First-principles data

compound  space group  method  result
ordered VI1.5Br0.5  C2/m  r²SCAN+U+rVV10  shear modulus μ 11.6 GPa; elastic modulus (E) 28.9 GPa; Poisson ratio (ν) 0.24; density 4.98 g/cm³; bulk modulus 16.0 GPa; universal anisotropy 2.7
Ni9CuSn2  P4/mmm  r²SCAN  density of states at the Fermi level 0.84 per eV per atom
cubic double perovskite BaBiO3  -  r²SCAN  density of states at the Fermi level 0.032 per eV per atom
LaIrSb  Pnma  r²SCAN  imaginary part of the interband dielectric function at 0.5 eV 39; imaginary part of the interband dielectric function at 0.75 eV 28; imaginary part of the interband dielectric function at 1 eV 24; imaginary part of the interband dielectric function at 1.25 eV 16; imaginary part of the interband dielectric function at 1.5 eV 17; imaginary part of the interband dielectric function at 2 eV 12
CaAl4S7  Pmn2_1  r²SCAN  mean atomic volume 23.3 Å³ per atom
Ba2FeInO5  Cmc2_1  r²SCAN+U  net magnetic moment μ 0.00 μ_B/atom
Sr2CuRuO6  I4/m  r²SCAN  compression modulus 139 GPa
MnSe2  Cmce  r²SCAN+rVV10  average Bader charge of Mn 1.15 e; average Bader charge of Se -0.58 e